DFT results

Within rev-vdW-DF2//r2SCAN+rVV10, the reaction CoCp2 → C10H9Co* + H* (by C-H scission; CoCp2 = bis(cyclopentadienyl)cobalt) at a full inhibitor layer of butanethiol (bound by BuSH → C4H9S* + ½ H2; 6.1 per nm²) on clean Cu(111) (slab cell with a surface area of 1.48 nm²) (remark: not checked against measurements; a structure isn't fully relaxed; a surface atom is drawn up, over an unknown barrier; from a constrained structure, not a true saddle; includes a rearrangement of the surface; the inhibitors move aside, over an unknown barrier) is found to have an apparent activation energy relative to the separated reactants of 3.69 eV, a ΔE‡ (from the adsorbed state) of 4.01 eV and a ΔE_TS, inhibited minus uninhibited surface, each at its best site of 3.69 eV. Within ωB97M-V/SMD//B3LYP-D4, the first transition state in the aqueous cleavage of the Si-H bond of Si(SiH3)3-H (a cluster model of silicon) by H2F3⁻ (3 further explicit waters, etchant at 1 mol/L, associative path; at this point: Si-F forms and 3 H transfers) is found to have a WBI of the Si–H bond to the leaving group of 0.89, a partial charge on the central Si from IAO population analysis of 0.31 e, a charge of the departing H atom in the intrinsic atomic orbital basis of -0.16 e and a Wiberg bond index of the forming Si–F bond of 0.24. Within r2SCAN+rVV10, the band of the Si-O stretch of OH bonded to Si (mixed with the motion of the slab's own bonds; 2 modes per cell) on dehydrated a-SiO2 with 1.4 free OH groups per nm² and strained, exposed Si atoms (A_cell = 1.5 nm²) (remark: such values missed their lab check in r2SCAN+rVV10; one small patch, and a learned potential made the glass) is found to have a harmonic freq. (intensity-weighted avg.) of 958 cm⁻¹ and a harmonic wavenumber with deuterium substituted for hydrogen of 937 cm⁻¹. Within LAK with a full core hole on r2SCAN geometries, an O atom (neighbours Ga at 1.86 Å (which has 4 O), Zn at 1.94 Å (4 O), In at 2.32 Å (6 O), In at 2.40 Å (6 O)) in a-InGaZnO4 at a low density of 5.53 g/cm³ (quenched, defect-free, sample ID 4, 1 eV broadening applied, energy calibrant: measured ZnO peak) (remark: not checked against measurements; a learned potential made the glass) is found to have an O K-edge absorption cross section at the 1st of 3 peaks of 0.94 Mb, an oxygen K-edge photoabsorption cross section at peak 2 of 3 of 0.97 Mb and a σ_peak (O K-edge XAS, peak 3 of 3) of 0.40 Mb. Within LAK + Landauer transport, the Σ9 (111)/(-1-15)[1-10] asymmetric tilt grain boundary in rock-salt HfN (remark: the same calculation in r2SCAN missed its lab check on pure metals' clean boundaries; a lower structure may exist) is found to have a specific resistance (resistance × area) of 1.83 fΩ m², a mean electron reflection probability for incidence from the (111) grain of 68.7 %, a mean electron reflection probability for incidence from the (-1-15) grain of 66.3 % and an area-normalized Landauer conductance of 0.3683 ×10¹⁵ S/m². Within r2SCAN+rVV10, the Ru cluster of 3 atoms on β-Si3N4(10-10) carrying 4.5 NH2/nm² and 4.5 NH/nm² (lowest-energy structure found, unreacted with the surface) (remark: this method missed its lab check; may include a change of the surface itself; rests on an intact structure that is metastable against reacting with the surface) is found to have a per-atom dissociation energy of the supported cluster into isolated adatoms of 1.66 eV, a ΔE for detaching one adatom to infinite separation on the surface of 2.76 eV, an E_form per atom (vs. bulk metal) of 3.54 eV and an E_b/n relative to isolated gas-phase atoms (positive = bound) of 3.13 eV. Within PBE0-D3(BJ)//ωB97X-D3(BJ), the gas-phase dissociative ionization e⁻ + ScI2 → ScI⁺ + I + 2 e⁻ (remark: not checked against measurements) is found to have a thermodynamic threshold (T = 0 K) of 10.06 eV. Within scalar-relativistic CCSD(T), an isolated pair of neutral Ar and Au atoms (lowest electronic state found, head-on collision, by centre-of-mass energy) (remark: not checked against measurements) is found to have a minimum interatomic separation R_min in a collision at 1 eV of 2.225 angstrom, a minimum interatomic separation R_min in a collision at 3 eV of 1.938 angstrom, a minimum interatomic separation R_min in a collision at 10 eV of 1.647 angstrom, a minimum interatomic separation R_min in a collision at 30 eV of 1.384 angstrom, a minimum interatomic separation R_min in a collision at 100 eV of 1.095 angstrom and a minimum interatomic separation R_min in a collision at 300 eV of 0.855 angstrom.